Computed values

| formula | case | method | remark | shortest Fe-Fe distance in the cluster [Å] | shortest interatomic distance to F in the surface [Å] | net Bader charge of the cluster [e] | μ_spin(cluster), Hirshfeld [μB] | E_adh, frozen free-cluster reference (positive = bound) [eV] |
|---|---|---|---|---|---|---|---|---|
| a 2-atom Fe cluster on α-cristobalite SiO2(101) with 4.9 F per nm² | lowest flat-lying form | r²SCAN+rVV10 | the flat form isn't level | 2.17 | 2.08 | 0.79 | 6.0 | 0.85 |